r2SCAN+rVV10 predicts that La4SnBi2Te [I-4m2] has a nearest-neighbour bond length d(La–Sn) of 3.25 Å, a nearest-neighbour bond length d(La–Bi) of 3.27 Å and a nearest-neighbour bond length d(La–Te) of 3.29 Å.

r2SCAN+U gives BiMg30FeO32 [P4/mmm] a formation energy relative to the convex hull of 92 meV per atom, a volumetric mass density of 4.05 g/cc and an energy of formation including the spin-orbit interaction of -2.843 eV atom⁻¹.

r²SCAN gives Mg8ZnIn5 [I-4] an interband ε2 at 0.5 eV of 207, an interband ε2 at 0.75 eV of 112, an interband ε2 at 1 eV of 75, an interband ε2 at 1.25 eV of 51, an interband ε2 at 1.5 eV of 35 and an interband ε2 at 2 eV of 18.

r2SCAN+U predicts that F8 Na2 Sr1 U1 [I-4m2, no. 119] has a formation energy from the elements of -3.8 eV atom⁻¹.

r2SCAN+rVV10 gives Cu2 Mo1 O7 Se1 [P21/c, no. 14] a Pugh's ratio B/G of 2.32, a P-wave velocity VP of 4.58 km s⁻¹, a transverse speed of sound of 2.39 km s⁻¹, a mean acoustic wave velocity of 2.68 km s⁻¹, a Debye characteristic temperature of 337 K and a minimum lattice thermal conductivity of 0.93 W/(m K).

r²SCAN predicts that B19 TiPt [Pmma] has a magnetic moment per atom of 0.0 Bohr magnetons per atom.

r2SCAN + SOC gives CsRb2Pb2Br7 [C2/m] a valence-band spin splitting Δv of 0.00 meV, a valence-band spin-splitting constant of 0.00 eV Å, a magnitude of the conduction-band spin splitting of 0.00 meV and a k-linear conduction-band spin-splitting coefficient of 0.00 eV Å.

r²SCAN predicts that Ga2 Ge1 Si1 Sr3 [Imm2, no. 44] has a visible light transmittance of a 10 nm film of 28 %, a width of the energy range where the principal components of Re ε differ in sign of 0.49 eV and a mean imaginary part of the interband dielectric function from 800 to 2500 nm of 7.8.

r²SCAN predicts that La1 Sn4 [Imma, no. 74] has an average QTAIM atomic volume of La of 23.9 Å3 and an average QTAIM atomic volume of Sn of 29.1 Å3.

r²SCAN gives La12Fe6Bi [Im-3] a minimum Fe–Fe interatomic distance of 2.24 Å, a nearest-neighbour bond length d(La–Fe) of 2.86 Å and a nearest-neighbour bond length d(La–Bi) of 3.76 Å.

r²SCAN gives Sc3NiPd2Al3 [P-62m] an average QTAIM atomic volume of Sc of 11.1 Å3, an average QTAIM atomic volume of Ni of 26.2 Å3, an average QTAIM atomic volume of Pd of 27.9 Å3 and an average QTAIM atomic volume of Al of 12.3 Å3.

r²SCAN predicts that As2 O1 Sr1 Ti2 [P4/mmm, no. 123] has a main component Vzz of the EFG tensor at O of -0.33 ×10²¹ V/m², an oxygen electric field gradient (EFG) asymmetry parameter of 0.22, an O NQCC (absolute value) of 0.202 MHz and a highest pure quadrupole resonance frequency of oxygen of 0.060 MHz.